Compound, Symmetry, System, Functional, Result
Mg1 Pb2 S2 Se1, P3m1, at the lattice parameters of Pb2CdS2Se, PBEsol, average nearest-neighbour interatomic distance 2.839 angstrom; average Mg-site bond length (6 nearest neighbors) 2.760 angstrom
Cu1 F1 P1 Sn1, P4/mmm, shear strain of +4.5% between the [001] and [100] directions, PBE, average nearest-neighbour interatomic distance 2.264 angstrom; distance from tin to the closest atom in its first coordination shell 2.264 angstrom; maximum distance from Sn to its first-shell neighbors 2.264 angstrom
MgCdCl4, -, "sheet, +2% uniaxial strain in its plane, at right angles to a shortest lattice vector, other dimensions held", PBEsol, average nearest-neighbour interatomic distance 2.532 angstrom; vertical height h between the lowest and highest atoms 2.802 angstrom; distance from cadmium to the closest atom in its first coordination shell 2.609 angstrom; maximum distance from Cd to its first-shell neighbors 2.646 angstrom
Mn1 Ni2 Zr1, Pm, at the lattice parameters of ZrTiNi2, PBEsol, average nearest-neighbour interatomic distance 2.528 angstrom; average Mn-site bond length (7 nearest neighbors) 2.609 angstrom